Calculated properties

According to DFT-r2SCAN, Ru₂YP₂ (space group I4/mmm, #139) has an electronic density of states near the Fermi level (within about 0.2 eV) of 0.351 states/eV per atom.
According to DFT-PBEsol, Sc2RuCo (space group P4/mmm) has an electronic density of states near the Fermi level (within about 0.2 eV) of 0.529 states/eV per atom, a Fermi velocity averaged over the Fermi surface of 4.738 10⁵ m/s, a modulus of rigidity (Hill average) of 64.36 GPa, a Young's modulus (Voigt–Reuss–Hill average) of 168.1 GPa, a single-crystal elastic constant C11 of 260.7 GPa and a single-crystal elastic constant C12 of 81.84 GPa.
At the DFT-HSE06 level, AgRhMg₆ (space group I4/mmm, #139) shows an electronic density of states near the Fermi level (within about 0.2 eV) of 0.257 states/eV per atom.
According to DFT-HSE06, ZrSiC₂ (space group Pmn2₁, #31) has an electronic density of states near the Fermi level (within about 0.2 eV) of 0.119 states/eV per atom.
At the DFT-PBEsol level, CoRuVSi₃ (space group R3m, #160) (+2% isotropic strain within the (0001) plane) (remark: doubtful: two programs disagree under PBEsol) shows an electronic density of states near the Fermi level (within about 0.2 eV) of 1.027 states/eV per atom, a strain energy of 9.349 meV per atom and an average in-plane stress (tensile positive) of 2.443 GPa.
According to vdW-DF-cx, PbSnGe₄ (space group Imm2, #44) (shear strain of +4.5% between the [010] and [100] directions) has an electronic density of states near the Fermi level (within about 0.2 eV) of 0.162 states/eV per atom, a strain energy of 3.086 meV per atom and a shear stress component of 0.721 GPa.
At the DFT-PBEsol level, HfNb2Mn (space group Immm) shows an electronic density of states near the Fermi level (within about 0.2 eV) of 0.807 states/eV per atom, a Fermi velocity averaged over the Fermi surface of 4.028 10⁵ m/s, a modulus of rigidity (Hill average) of 60.50 GPa, a Young's modulus (Voigt–Reuss–Hill average) of 163.1 GPa, a ν_VRH of 0.348 and an aggregate compressional wave velocity VP of 4.951 km s⁻¹.
According to DFT (LDA), Al₃AgY₄ (space group I4/mmm, #139) has an electronic density of states near the Fermi level (within about 0.2 eV) of 0.618 states/eV per atom.
At the DFT-r2SCAN level, CrSc₅ (space group Cmmm, #65) (remark: not the ground state) shows an electronic density of states near the Fermi level (within about 0.2 eV) of 1.295 states/eV per atom, a spin polarisation of the electronic states near the Fermi level of -6.34 % and a highest spin magnetic moment among all atomic sites of 3.627 μ_B.
At the DFT (LDA) level, Sn₇C (space group P4̄3m, #215) (shear strain of +4.5% between the [001] and [110] directions) shows an electronic density of states near the Fermi level (within about 0.2 eV) of 0.278 states/eV per atom, a strain energy of 5.068 meV per atom and a shear stress component of 1.317 GPa.
According to DFT-r2SCAN, La2AgAu (space group R-3m) has an electronic density of states near the Fermi level (within about 0.2 eV) of 1.083 states/eV per atom, a Fermi velocity averaged over the Fermi surface of 3.101 10⁵ m/s, an isotropically averaged Drude plasma energy of 4.088 eV, a bare in-plane plasma frequency ωp,ab of 3.701 eV, a Drude plasma frequency for light polarized along c of 4.767 eV and an orientation-averaged ρλ product of 13.26 10⁻¹⁶ Ω m².
At the DFT-PBEsol level, LaBaN₄ (space group C2, #5) shows an electronic density of states near the Fermi level (within about 0.2 eV) of 0.532 states/eV per atom, a modulus of rigidity (Hill average) of 35.45 GPa, a Young's modulus (Voigt–Reuss–Hill average) of 93.02 GPa, an isotropically averaged Drude plasma energy of 4.669 eV, an orientation-averaged ρλ product of 11.73 10⁻¹⁶ Ω m² and a ν_VRH of 0.312.
At the HSEsol level, Ag₂Y₂Te (space group P6̄m2, #187) (constrained to the Y₂Cu₂Te lattice) shows an electronic density of states near the Fermi level (within about 0.2 eV) of 0.464 states/eV per atom.
According to WC, HfCaP (space group P4/nmm, #129) has an electronic density of states near the Fermi level (within about 0.2 eV) of 0.351 states/eV per atom.
At the DFT-r2SCAN level, GaNiPdTi (space group F4̄3m, #216) shows an electronic density of states near the Fermi level (within about 0.2 eV) of 0.790 states/eV per atom, a Fermi velocity averaged over the Fermi surface of 3.021 10⁵ m/s, a modulus of rigidity (Hill average) of 31.45 GPa, a Young's modulus (Voigt–Reuss–Hill average) of 89.10 GPa, a single-crystal elastic constant C11 of 188.7 GPa and a single-crystal elastic constant C12 of 171.6 GPa.
At the DFT-PBEsol level, AlAgCo₂ (space group P3m1, #156) shows an electronic density of states near the Fermi level (within about 0.2 eV) of 0.805 states/eV per atom, a Fermi velocity averaged over the Fermi surface of 2.904 10⁵ m/s, a spin polarisation of the electronic states near the Fermi level of -48.19 %, a modulus of rigidity (Hill average) of 56.86 GPa, a Young's modulus (Voigt–Reuss–Hill average) of 151.9 GPa and a single-crystal elastic constant C11 of 230.0 GPa.